Calculated properties

Calculations on F6LiSrV (space group P-31c) with HSE06 yield a calculated least direct gap of 3.73 eV.
Calculations on Cl8I2Os (space group C2/m) with HSE06 yield a calculated least direct gap of 0.54 eV.
Calculations on CoRh5S8 (space group F-43m) with r2SCAN yield a calculated least direct gap of 0.37 eV.
With HSE06, we obtain for C10H6N8 (space group P2_1/c) a calculated least direct gap of 2.81 eV and a calculated band gap with spin-orbit coupling of 2.79 eV.